[DFT (r2SCAN)] CeTbSe3 [Pnma]: average volume per atom = 26.0 Å³/atom
[r2SCAN+rVV10] NaThMg2P2N [P4/nmm]: average volume per atom = 19.7 Å³/atom
[DFT (r2SCAN)] CuZn2GaTe4 [I-4]: average volume per atom = 27.9 Å³/atom
[DFT (r2SCAN)] BaAc4NiS4 [Pmmn]: average volume per atom = 28.8 Å³/atom